First-principles data

B_i in Co (P63/mmc) (FM, p(B2H6) = p(H2) = 1 bar, compound formation neglected) was studied in RPBE (remark: this method missed its lab check on heats of solution; beyond the dilute limit, so only a formal value), where its base-10 logarithm of the solid solubility of boron at 400 °C in atoms per matrix atom equals 0.9 and its base-10 logarithm of the solid solubility of boron at 800 °C in atoms per matrix atom equals 2.5. Within PBEsol on rescaled r2SCAN geometries, B_i in TiN (Fm-3m) (B2H6/H2 atmosphere at 1 bar per gas, in the absence of compound formation) (remark: not checked against measurements) is found to have a base-10 logarithm of the solid solubility of boron at 100 °C in atoms per matrix atom of -56.7, a base-10 logarithm of the solid solubility of boron at 400 °C in atoms per matrix atom of -29.0 and a base-10 logarithm of the solid solubility of boron at 800 °C in atoms per matrix atom of -16.1. Within RPBE on rescaled r2SCAN geometries, B_i in CuAl2 (I4/mcm) (B2H6/H2 atmosphere at 1 bar per gas, in the absence of compound formation) (remark: not checked against measurements) is found to have a base-10 logarithm of the solid solubility of boron at 100 °C in atoms per matrix atom of -7.2. B_i in RuSi (Pm-3m) (B2H6/H2 atmosphere at 1 bar per gas, in the absence of compound formation) was studied in r²SCAN (remark: not checked against measurements), where its base-10 logarithm of the solid solubility of boron at 100 °C in atoms per matrix atom equals -31.6, its base-10 logarithm of the solid solubility of boron at 400 °C in atoms per matrix atom equals -15.3 and its base-10 logarithm of the solid solubility of boron at 800 °C in atoms per matrix atom equals -7.5. Within r²SCAN, B_i in Al (Fm-3m) (B2H6/H2 atmosphere at 1 bar per gas, in the absence of compound formation) (remark: this method missed its lab check on heats of solution) is found to have a base-10 logarithm of the solid solubility of boron at 100 °C in atoms per matrix atom of -14.5 and a base-10 logarithm of the solid solubility of boron at 400 °C in atoms per matrix atom of -5.7. Within RPBE on rescaled r2SCAN geometries, B_i in WSi2 (I4/mmm) (B2H6/H2 atmosphere at 1 bar per gas, in the absence of compound formation) (remark: not checked against measurements) is found to have a base-10 logarithm of the solid solubility of boron at 100 °C in atoms per matrix atom of -31.2, a base-10 logarithm of the solid solubility of boron at 400 °C in atoms per matrix atom of -15.1 and a base-10 logarithm of the solid solubility of boron at 800 °C in atoms per matrix atom of -7.6. Within PBEsol on rescaled r2SCAN geometries, the B–vacancy complex in Rh (Fm-3m) (equilibrated vacancies, P_B2H6 = P_H2 = 1 bar, provided no compound phase forms) (remark: not checked against measurements) is found to have a base-10 logarithm of the solid solubility of boron at 100 °C in atoms per matrix atom of -8.3. Within RPBE on rescaled r2SCAN geometries, the B–vacancy complex in W (Im-3m) (equilibrated vacancies, P_B2H6 = P_H2 = 1 bar, provided no compound phase forms) (remark: not checked against measurements) is found to have a base-10 logarithm of the solid solubility of boron at 100 °C in atoms per matrix atom of -28.4, a base-10 logarithm of the solid solubility of boron at 400 °C in atoms per matrix atom of -12.8 and a base-10 logarithm of the solid solubility of boron at 800 °C in atoms per matrix atom of -5.5. B_i in Ru (P63/mmc) (B2H6/H2 atmosphere at 1 bar per gas, in the absence of compound formation) was studied in PBEsol on rescaled r2SCAN geometries (remark: the same calculation in r2SCAN missed its lab check on heats of solution; beyond the dilute limit, so only a formal value), where its base-10 logarithm of the solid solubility of boron at 400 °C in atoms per matrix atom equals -1.8 and its base-10 logarithm of the solid solubility of boron at 800 °C in atoms per matrix atom equals 0.8. Within PBEsol on rescaled r2SCAN geometries, the B–vacancy complex in Ir (Fm-3m) (equilibrated vacancies, P_B2H6 = P_H2 = 1 bar, provided no compound phase forms) (remark: not checked against measurements; beyond the dilute limit, so only a formal value) is found to have a base-10 logarithm of the solid solubility of boron at 800 °C in atoms per matrix atom of -0.9. Within r²SCAN, B_i in NiSi (Pnma) (B2H6/H2 atmosphere at 1 bar per gas, in the absence of compound formation) (remark: not checked against measurements) is found to have a base-10 logarithm of the solid solubility of boron at 100 °C in atoms per matrix atom of -22.7, a base-10 logarithm of the solid solubility of boron at 400 °C in atoms per matrix atom of -10.3 and a base-10 logarithm of the solid solubility of boron at 800 °C in atoms per matrix atom of -4.4. Within PBEsol on rescaled r2SCAN geometries, B_i in OsAl (Pm-3m) (B2H6/H2 atmosphere at 1 bar per gas, in the absence of compound formation) (remark: not checked against measurements; beyond the dilute limit, so only a formal value) is found to have a base-10 logarithm of the solid solubility of boron at 800 °C in atoms per matrix atom of 0.8. Within r²SCAN, B_i in TiSi2 (Fddd) (B2H6/H2 atmosphere at 1 bar per gas, in the absence of compound formation) (remark: not checked against measurements; beyond the dilute limit, so only a formal value) is found to have a base-10 logarithm of the solid solubility of boron at 400 °C in atoms per matrix atom of 0.9 and a base-10 logarithm of the solid solubility of boron at 800 °C in atoms per matrix atom of 2.6.